According to LDA, Vac_W[0] in FeV2W in Fm-3m (cell size N_atoms = 32) (remark: doubtful: the average over energy may be far from the value at the Fermi level itself, and can even change the other way) has a near-Fermi-level density of states (DOS, window half-width ≈ 0.4 eV) of 0.826 states/eV per atom.
According to r2SCAN+SOC, BiPd12Sn3 in P4/mmm has a near-Fermi-level density of states (DOS, window half-width ≈ 0.4 eV) of 0.298 states/eV per atom.